First-principles data

Q: What does r²SCAN+rVV10 give for a surface Ta atom (bonded to 5 N and H; 0.7 Å below the adsorbate-free surface's top heavy atom) beside intact adsorbed Ta(NMe2)5 on distorted cubic TaN(100) without adsorbates (coverage 0.65 per nm²) (remark: the thin slab distorts; the surface is metastable, as it has a lower form; partly dissociated, with a bond stretched by over 18%)?
A: The shortest Ta–N bond length is 2.13 angstrom, the d_max(Ta–N) is 2.36 angstrom and the Ta–H bond length is 2.23 angstrom.